First-principles data

Task: estimate the r²SCAN+rVV10 result for the etch step (*N)2(*NH)SiF + HF(g) + H2O(g) → (*N)2SiF2···*NH2 + H2O(g) (HF adding across the Si-N back bond (to *NH), with H2O as the proton's relay; biaxially strained by -2%) on β-Si3N4(0001) with 6.0 NH2 and 6.0 NH per nm² (1.44 nm² cell) (remark: not checked against measurements).
Answer: E(slab with both reactants co-adsorbed) − E(slab) − ΣE(isolated molecules) -1.38 eV

Q: What does HSE06-D3(BJ)//r²SCAN+rVV10 with a CCSD(T) cluster correction give for the etch step (*O)SiF3 + HF(g) + H2O(g) → *OH + H2O(g) + SiF4(g) (HF breaking the last Si-O back bond, with H2O as the proton's relay; once the site has reacted with 2 HF) on low quartz SiO₂(101̄0) with 7.6 vicinal silanols per square nanometre (1.31 nm² surface cell) (remark: not checked against measurements)?
A: The E(slab with both reactants co-adsorbed) − E(slab) − ΣE(isolated molecules) is -1.12 eV, the E(separated products) − E(separated reactants) is -0.18 eV, the energy change on forming the adsorbed products from the separated reactants is -0.67 eV and the desorption energy E_des of both gas-phase products is 0.50 eV.

Q: What does r²SCAN+rVV10 give for the etch step (*Ge)Si(OH)3 + HF(g) + H2O(g) → *GeH + H2O(g) + SiF(OH)3(g) (HF breaking the last Si-Ge back bond, with H2O as the proton's relay) on H-covered Ge(111) with one adatom bound to each topmost Ge (1.25 nm² surface cell) (remark: not checked against measurements)?
A: The E(slab with both reactants co-adsorbed) − E(slab) − ΣE(isolated molecules) is -1.13 eV, the E(separated products) − E(separated reactants) is -1.15 eV, the energy change on forming the adsorbed products from the separated reactants is -1.84 eV and the desorption energy E_des of both gas-phase products is 0.69 eV.

Task: estimate the HSE06-D3(BJ)//r²SCAN+rVV10 with a ωB97M-V cluster correction result for the etch step (*Si)3Si(OH) + H2O(g) + NH3(g) → (*Si)2Si(OH)2 + *SiH + NH3(g) (H2O breaking the Si-Si back bond, with NH3 as the proton's relay) on Si(111), with one H on each top Si atom (1.15 nm² cell) (remark: not checked against measurements).
Answer: E(slab with both reactants co-adsorbed) − E(slab) − ΣE(isolated molecules) -0.89 eV, E(separated products) − E(separated reactants) -0.23 eV, energy change on forming the adsorbed products from the separated reactants -0.41 eV and E_des of the gaseous product 0.18 eV